Computed values

Within PET-OMAD-S (machine-learned potential), Ti$_4$Pt$_4$Ge$_3$Si [Amm2] (remark: without LO-TO splitting) is found to have a maximum zone-center phonon frequency (no LO-TO splitting) of 333 cm^-1.
Y$_2$PdCdAl$_4$ [Amm2] was studied in PBEsol (remark: without LO-TO splitting), where its maximum zone-center phonon frequency (no LO-TO splitting) equals 376 cm^-1.
ZrNb$_5$ [C2/m] was studied in PET-MAD-S 1.6 (machine-learned potential) (remark: without LO-TO splitting), where its maximum zone-center phonon frequency (no LO-TO splitting) equals 196 cm^-1.
Within PBEsol, Ga5N2As2Sb [R3m] (+1% biaxial strain in the (0001) plane) (remark: doubtful: differences from other cells or methods may come from unequal k-meshes, smearings or other settings; without LO-TO splitting) is found to have a maximum zone-center phonon frequency (no LO-TO splitting) of 593 cm^-1.
SrLa$_2$O$_4$ [Cmcm] was studied in PBEsol (remark: without LO-TO splitting), where its maximum zone-center phonon frequency (no LO-TO splitting) equals 516 cm^-1.
HfV2Rh9 [P-3m1] (+1.6% biaxial strain in the (0001) plane) was studied in MACE-MPA-0 (machine-learned potential) (remark: without LO-TO splitting), where its maximum zone-center phonon frequency (no LO-TO splitting) equals 223 cm^-1.
Within HSE06, TlCaRhI$_6$ [P312] (remark: without LO-TO splitting) is found to have a maximum zone-center phonon frequency (no LO-TO splitting) of 203 cm^-1.
GaAl$_4$As$_4$Sb [I$\bar{4}$m2] was studied in PET-OMat-S (machine-learned potential) (remark: without LO-TO splitting), where its maximum zone-center phonon frequency (no LO-TO splitting) equals 369 cm^-1.
ordered In0.25Ga0.25Al0.5N [I-4] (-1.5% (001) biaxial strain) was studied in CHGNet 0.3.0 (machine-learned potential) (remark: without LO-TO splitting), where its maximum zone-center phonon frequency (no LO-TO splitting) equals 618 cm^-1.
Rb$_2$AgInF$_6$ [Fm$\bar{3}$m] was studied in PET-OMAD-S (machine-learned potential) (remark: without LO-TO splitting), where its maximum zone-center phonon frequency (no LO-TO splitting) equals 488 cm^-1.
BaPb2I6 [R-3m] was studied in rVV10 (remark: without LO-TO splitting), where its maximum zone-center phonon frequency (no LO-TO splitting) equals 132 cm^-1.
MgCdH$_2$O$_2$F$_2$ [Pm] was studied in r²SCAN (remark: without LO-TO splitting), where its maximum zone-center phonon frequency (no LO-TO splitting) equals 3632 cm^-1.